[r²SCAN] RhAsS (Pca2₁, No. 29), Ru_Rh, 1 in 8: lattice constant a = 5.809 Å, lattice constant b = 5.819 Å, lattice constant c = 5.802 Å, mean distance from the doped site to its 6 nearest neighbours = 2.410 Å, change in volume per atom = 0.071 %
[HSE] LiSc₂NbN₄ (Fmm2, No. 42): lattice constant a = 6.196 Å, lattice constant b = 9.024 Å, lattice constant c = 6.204 Å, density = 4.707 g/cm³, mean distance to the nearest neighbour = 2.066 Å, mean distance from Li to its 6 nearest neighbours = 2.283 Å